stishovite (SiO2) [P42/mnm] was studied in SCAN, where its energy relative to the P6322 structure equals 116.4 meV/atom.